Calculated properties

HfSn5Se12 (C2) | LDA | calculated band gap 0.9 eV
tetragonal ordered Cs$_{0.5}$Rb$_{0.5}$BrF (I4mm), external pressure of 1 GPa | HSE06 | calculated band gap 3.8 eV
monoclinic LuScIn$_{4}$S$_{8}$ (C2/m), -3% biaxial (010) strain at constant perpendicular cell length | PBEsol (remark: without LO-TO splitting) | highest phonon wavenumber at q = 0 (without LO–TO splitting) 332 cm-1
trigonal SrCaNI (P-3m1), -1.5% biaxial (0001) strain at constant perpendicular cell length | r2SCAN | mean nearest-neighbor separation 2.733 Å | shortest Sr nearest-neighbour distance 2.596 Å | distance from strontium to the furthest atom in its first coordination sphere 2.596 Å
monoclinic Fr$_{2}$Na$_{3}$I$_{2}$Cl$_{3}$ (Cm) | PET-MAD-S 1.6 (machine-learned potential) | Hill-averaged shear modulus G$_{H}$ 5.33 GPa | modulus of elasticity (Hill average) 14.29 GPa | highest Γ-point phonon frequency of the simulation cell 211.5 cm-1 | ΔH$_{mix}$ relative to Fr$_{2}$Na$_{3}$I$_{5}$ (C2/m) and Fr$_{2}$Na$_{3}$Cl$_{5}$ (C2/m) 14.50 meV/atom | Poisson's ratio ν$_{H}$ in the Hill approximation 0.340 | longitudinal wave velocity of the polycrystalline aggregate 2.362 km/s
trigonal YTlGeCl$_{6}$ (P312) | SevenNet-l3i5 (machine-learned potential) (remark: without LO-TO splitting) | highest phonon wavenumber at q = 0 (without LO–TO splitting) 243 cm-1
Nb3WO6 (R3) | r2SCAN | heat of formation -2.2 eV per atom
orthorhombic ZrWCoSi$_{2}$ (F222) | HSE06 | net magnetic moment μ 0.6 μB per atom
rhombohedral Ca$_{3}$Zn$_{3}$BiP$_{2}$H$_{3}$ (R3) | M11-L | effective mass of electrons 0.53 m0
trigonal CaSnSeO$_{6}$ (P312) | PBEsol | effective mass of electrons 0.46 m0
CdBe5S5Se (P3m1) | PBEsol | static dielectric constant κ 8
Ba2Ag5LaSe5S (Cm), -1% biaxial strain in the (010) plane | r²SCAN50 | calculated band gap 4.4 eV
tetragonal ordered LuSi$_{0.25}$Ge$_{0.75}$S (I-42m) | r²SCAN+SOC | mean atomic volume 19 Å³/atom
cubic ScCdNi$_{4}$ (F-43m) | AM05 | calculated band gap 0.0 eV
RbGaGeBrCl5 (P1) | MACE-MPA-0 (machine-learned potential) | heat of formation -1.3 eV per atom
orthorhombic Ba$_{3}$MgO$_{4}$ (Pmmm) | mBEEF | heat of formation -2.6 eV per atom